Task: estimate the PBE0-D3(BJ) result for gaseous [ScF3]2.
Answer: shortest centre–ligand Sc–F bond length 1.825 angstrom, longest scandium-fluorine distance from centre to ligand 2.031 angstrom, IAO partial charge of the central Sc atom 1.63 e, net atomic charge of the central scandium atom by Bader partitioning 2.21 e and M···M distance (M = central atom) 3.185 angstrom